Computed values

## MgCaNH (I4_1md), -1.5% biaxial strain in the (100) plane
DFT-PBE results
cell volume per atom: 13.3 Å^3/atom

## Co7Fe (Fmmm)
EAM (force field) results
cell volume per atom: 11.2 Å^3/atom

## BiTi2SbO6 (Cm)
DFT-PBE results
mean distance d_avg of the 6 nearest atoms from the Ti site: 2.156 angstrom

## Zn2NaKF6 (Fm-3m), +3% uniaxial strain along [001], other dimensions held
PW91 results
remark: doubtful
harmonic average of the effective mass of holes over crystal directions: 1.129 m₀

## In3SbS2Se4 (Cm)
PET-MAD-S 1.6+D3(BJ) (machine-learned potential) results
remark: without LO-TO splitting
top zone-centre optical mode: 304 cm⁻¹

## AgTi2 (I4/mmm), +1% biaxial strain in the (001) plane
PET-OMat-S (machine-learned potential) results
cell volume per atom: 17.4 Å^3/atom

## FeCsS2 (Immm), +1.5% uniaxial strain along [010], other dimensions held
r2SCAN+rVV10 results
magnetic moment: 0.00 μB per atom

## one-dimensional long-period superstructure Cu3Pd (P4/mmm)
DFT-PBE results
formation energy from the elements: -0.10 eV/atom